First-principles data

Crystal & Symmetry & System & Method & one-dimensional root mean square displacement of cesium atoms at 298 K (PBEsol) [Å] \\
\hline
ZnCsAs & P63/mmc & element: Cs & PBEsol, harmonic & 0.152 \\